First-principles data

SrMgSbCl (R3̄m); DFT-HSE06 (remark: or more); largest eigenvalue of the HSE06 hole effective mass tensor 50 m_0
AgGaSi₃H₂Cl₃ (C2/m); DFT-HSE06 (remark: or more); largest eigenvalue of the HSE06 hole effective mass tensor 50 m_0
Rb2CdZnH2Te2 (P21/m), carriers: holes; DFT-HSE06 (remark: or more); largest eigenvalue of the HSE06 hole effective mass tensor 50 m_0